Simulation summary

formula & symmetry & case & method & remark & result \\
\hline
zinc-blende InP & F-43m & Al_i center & r2SCAN+rVV10 with HSE06 band edges & a lower state may be missing & highest stable charge 3 e; lowest stable charge 0.00 e \\
reaction COBr2(g) → COBr(g) + Br(g) & - & - & B2GP-PLYP-D3(BJ)//ωB97X-D3(BJ) & not checked against measurements & bond dissociation energy at 0 K 2.33 eV \\
OH⁺ + TiO + 2e⁻ fragmentation channel of gas-phase TiO(OH) under electron impact & - & - & r2SCAN-D4//ωB97X-D3(BJ) & not checked against measurements & thermochemical threshold energy at 0 K 17.53 eV \\
WC & P-6m2 & freestanding 4.97-nm-thick (0001)-oriented thin film, 35-atomic-layer slab, W termination on both surfaces, 300 K, current ∥ [1-100] & PBEsol on rescaled r2SCAN geometries & not checked against measurements & ballistic conductance per width (Fermi level shifted by -0.2 eV) 26.4 G₀/nm; ballistic conductance per width (Fermi level shifted by -0.1 eV) 23.7 G₀/nm; ballistic conductance per width (Fermi level shifted by +0.1 eV) 18.5 G₀/nm; ballistic conductance per width (Fermi level shifted by +0.2 eV) 16.4 G₀/nm \\
gas-phase dissociative ionization e⁻ + SiBr(NMe2)3 → Si(NMe2)3 + Br⁺ + 2 e⁻ & - & - & PBE0-D3(BJ)//ωB97X-D3(BJ) & not checked against measurements & thermochemical threshold energy at 0 K 16.05 eV \\
In-Ga-Zn oxide (amorphous, 3:1:2 metal atomic ratio) & - & In atom (neighbours O at 2.02, 2.09, 2.14 and 2.21 Å; H at 1.81 Å; nearest metal Zn at 3.01 Å; 1.81 Å from the defect) at an O vacancy holding two H (charge +2; as one H on metal and a hydroxyl; the missing O was bonded to 4 In; nearest metals In at 2.0 Å, In at 2.2 Å, In at 2.3 Å, In at 2.5 Å and Ga at 3.5 Å) & LAK ΔSCF on r2SCAN geometries & not checked against measurements; a learned potential made the glass; includes a lasting rearrangement of the glass; without the cell's charged background, about 0.2 eV higher per unit of positive charge & core-level In 3d binding-energy shift (relative to its element's mean in the defect-free film) 0.16 eV \\
Si(100)-(2×1), with one H on each dimer atom, after adsorbing 1.7 HF per nm² & - & 1.18 nm² cell & r2SCAN+rVV10 & a rebuilt layer, which a real surface needn't reach & mean Bader charge before the modification (surface Si bonded to 1 H of the added atoms) 0.68 e; mean Bader charge after the modification (surface Si bonded to 1 H of the added atoms) 1.38 e; mean length of the intact back bonds to Si before the modification (surface Si bonded to 1 H of the added atoms) 2.356 Å; mean length of the intact back bonds to Si after the modification (surface Si bonded to 1 H of the added atoms) 2.348 Å \\
amorphous phase of HfO2 & - & reaction Hf-O + HF → Hf-F + H-O of one molecule with one Hf-O bond, single typical site: bond length 2.01 Å, Hf under attack with 5 O neighbors, departing O with 3 Hf neighbors and angles to the bond of 104° and 137° & r2SCAN+rVV10 & a learned potential made the glass; other bonds change too; the molecule splits at another bond first; the attacked bond doesn't fully break & zero-point correction to the reaction energy (from the free gas and the empty glass) 0.12 eV \\
aqueous conversion of [Pb(C2H7NO)(H2O)3]²⁺ (square pyramidal, singlet, ligand bound by 1 alcohol OH and 1 amine N, protonated at coordinated alcohol O) to [Pb(C2H7NO)(H2O)2]²⁺ (seesaw, singlet, ligand bound by 1 alcohol OH and 1 amine N, protonated at coordinated alcohol O) & - & balanced by liquid water; ligand, in any protonation state: ethanolamine & ωB97M-V/SMD//B3LYP-D4 with 12 explicit outer waters and a learned potential's vibrations & not checked against measurements; unsure by about 10 kJ/mol; a structure keeps a stray imaginary mode & standard Gibbs energy change at 25 °C 15.0 kJ/mol \\
freestanding Hf0.5Zr0.5O2 membrane with (112) faces and 8 cation layers, derived from the tetragonal P42/nmc polymorph & - & 3.6 x 3.6 x 5.2 Å reference cell for hkl, interleaved Hf and Zr planes, top and bottom surfaces each with 5 H2O adsorbed per 37 Å² cell & r2SCAN+rVV10 & not checked against measurements; the film left that phase as it relaxed, and what it became depends on the search & excess energy per surface area (mean of both faces, relative to the crystal and free H2O at 0 K) -1.146 J/m²; energy relative to the bulk monoclinic (P21/c) phase and free H2O at 0 K -233.1 meV per cation \\
dried amorphous SiO2, with strained, exposed Si and 1.4 free OH per nm² & - & O atom (in C5H7O2; bonded to C, and to Si of the surface; O-C 1.27 Å, O-surface Si 1.92 Å) of reacted acetylacetone (enol) (split into C5H7O2 (on Si) and H (on O)), coverage 0.69 per nm² & HSE06 ΔSCF on r2SCAN+rVV10 geometries & not checked against measurements; one small patch, and a learned potential made the glass; the surface is metastable, as it has a lower form; other products may be lower & core-level O 1s binding-energy shift (relative to O bonded to C in gaseous Hacac) 1.27 eV \\
electron-induced dipolar dissociation (DD) of an isolated Ge(CF3) molecule into Ge⁺ and [CF3]⁻ & - & - & r2SCAN-D4//ωB97X-D3(BJ) & not checked against measurements & thermochemical threshold energy at 0 K 8.90 eV \\